Computed values

DFT-r2SCAN run on YbNiPF in P4/nmm finished: volume = 14.2 Å³ per atom